DFT results

Q: What does r²SCAN give for Si(As)-Vac(Ga) in zinc-blende GaAs (μ_tot(q = 0) = 0 μB, μ_tot(q = -1) = 1 μB) (remark: it has rearranged away from the named sites; the same atoms are lower as another defect; one charge is never the lowest (negative U); such values missed their lab check)?
A: The lattice relaxation energy in charge state -1, starting from the relaxed structure of charge state 0 is 0.72 eV.

Task: estimate the HISS result for W(In)-O(i) in InGaZnO4 in P2/m (ordered-cation cell, In site, coordination number 6 (O), d_avg = 2.19 Å, M = 0 μB (q = +1), M = 1 μB (q = 0), metastable at q = +1) (remark: such values missed their lab check).
Answer: lattice relaxation energy in charge state +1, starting from the relaxed structure of charge state 0 1.10 eV, S (q = +1, from the q = 0 geometry) 29, 1D effective phonon energy ħΩ, charge +1, +1/0 CCD 33 meV, lattice relaxation energy in charge state 0, starting from the relaxed structure of charge state +1 1.14 eV, S (q = 0, from the q = +1 geometry) 31 and 1D effective phonon energy ħΩ, charge 0, +1/0 CCD 32 meV

Task: estimate the DD-r2SCAN result for Ru on Cd's site in zinc-blende CdTe in F-43m (net spin 4 μB at charge 0 and 3 μB at charge -1) (remark: such values missed their lab check).
Answer: lattice relaxation energy in charge state 0, starting from the relaxed structure of charge state -1 0.13 eV, S (q = 0, from the q = -1 geometry) 9.7, 1D effective phonon energy ħΩ, charge 0, 0/-1 CCD 12 meV, lattice relaxation energy in charge state -1, starting from the relaxed structure of charge state 0 0.14 eV, S (q = -1, from the q = 0 geometry) 9.7 and 1D effective phonon energy ħΩ, charge -1, 0/-1 CCD 13 meV

Task: estimate the HSE06 result for Cl(O) in monoclinic ZrO2 (at the O site with 3 Zr neighbors (average distance 2.09 Å), spin moment 1 μB in the 0 charge state and 0 μB in the -1 charge state) (remark: such values missed their lab check).
Answer: lattice relaxation energy in charge state 0, starting from the relaxed structure of charge state -1 0.62 eV, S (q = 0, from the q = -1 geometry) 12, 1D effective phonon energy ħΩ, charge 0, 0/-1 CCD 39 meV, lattice relaxation energy in charge state -1, starting from the relaxed structure of charge state 0 0.47 eV, S (q = -1, from the q = 0 geometry) 8.8 and 1D effective phonon energy ħΩ, charge -1, 0/-1 CCD 35 meV

Task: estimate the r²SCAN result for Al(Y) in cubic Y2O3 in Ia-3 (at the Y site with 6 O neighbors (average distance 2.28 Å), spin moment 2 μB in the +2 charge state and 1 μB in the +1 charge state) (remark: one charge would lose its carrier to a band; from an extrapolated curve; such values missed their lab check).
Answer: lattice relaxation energy in charge state +2, starting from the relaxed structure of charge state +1 0.63 eV and S (q = +2, from the q = +1 geometry) 16

Task: estimate the DD-r2SCAN result for Mg(Si)-Si(N) in β-Si3N4 in P63/m (at the N site with 3 Si neighbors (average distance 1.74 Å), spin moment 0 μB in the +3 charge state and 1 μB in the +2 charge state) (remark: it has rearranged away from the named sites; such values missed their lab check).
Answer: lattice relaxation energy in charge state +3, starting from the relaxed structure of charge state +2 1.04 eV and lattice relaxation energy in charge state +2, starting from the relaxed structure of charge state +3 1.16 eV

Q: What does DD-r2SCAN give for Ge(Al)-Vac(N) in w-AlN (μ_tot(q = +2) = 0 μB, μ_tot(q = +1) = 1 μB) (remark: such values missed their lab check)?
A: The lattice relaxation energy in charge state +2, starting from the relaxed structure of charge state +1 is 0.98 eV, the S (q = +2, from the q = +1 geometry) is 31, the 1D effective phonon energy ħΩ, charge +2, +2/+1 CCD is 27 meV, the lattice relaxation energy in charge state +1, starting from the relaxed structure of charge state +2 is 1.11 eV, the S (q = +1, from the q = +2 geometry) is 29 and the 1D effective phonon energy ħΩ, charge +1, +2/+1 CCD is 34 meV.

Q: What does DD-r2SCAN give for Sc(Ce) in ceria (CeO2) (μ_tot(q = +1) = 2 μB, μ_tot(q = 0) = 1 μB) (remark: the same atoms are lower as another defect; from an extrapolated curve; such values missed their lab check)?
A: The lattice relaxation energy in charge state +1, starting from the relaxed structure of charge state 0 is 0.95 eV and the S (q = +1, from the q = 0 geometry) is 28.

Task: estimate the HSE06 result for Fe(i) in alpha-Al2O3 (μ_tot(q = +1) = 3 μB, μ_tot(q = 0) = 2 μB) (remark: such values missed their lab check).
Answer: lattice relaxation energy in charge state +1, starting from the relaxed structure of charge state 0 1.25 eV, S (q = +1, from the q = 0 geometry) 15, 1D effective phonon energy ħΩ, charge +1, +1/0 CCD 75 meV, lattice relaxation energy in charge state 0, starting from the relaxed structure of charge state +1 1.22 eV, S (q = 0, from the q = +1 geometry) 15 and 1D effective phonon energy ħΩ, charge 0, +1/0 CCD 74 meV

Q: What does HSE06 give for Vac(Ca) in cubic CaF2 (μ_tot(q = +1) = 1 μB, μ_tot(q = 0) = 0 μB) (remark: from an extrapolated curve; such values missed their lab check)?
A: The lattice relaxation energy in charge state +1, starting from the relaxed structure of charge state 0 is 1.73 eV.

Task: estimate the DD-r2SCAN result for Ca(Ga)-Vac(O) in monoclinic Ga2O3 (CN(O site) = 3 Ga at 1.91 Å on average, CN(Ga site) = 6 O at 2.00 Å on average, total moment 0 μ_B in the +1 charge state and 1 μ_B in the 0 charge state) (remark: one charge is never the lowest (negative U); such values missed their lab check).
Answer: lattice relaxation energy in charge state +1, starting from the relaxed structure of charge state 0 2.11 eV

Task: estimate the DD-r2SCAN result for Sr(Hf)-Vac(O) in monoclinic HfO2 (at the O site with 3 Hf neighbors (average distance 2.08 Å), spin moment 1 μB in the -1 charge state and 0 μB in the -2 charge state) (remark: such values missed their lab check).
Answer: lattice relaxation energy in charge state -1, starting from the relaxed structure of charge state -2 1.03 eV, S (q = -1, from the q = -2 geometry) 31, 1D effective phonon energy ħΩ, charge -1, -1/-2 CCD 28 meV, lattice relaxation energy in charge state -2, starting from the relaxed structure of charge state -1 0.96 eV, S (q = -2, from the q = -1 geometry) 30 and 1D effective phonon energy ħΩ, charge -2, -1/-2 CCD 26 meV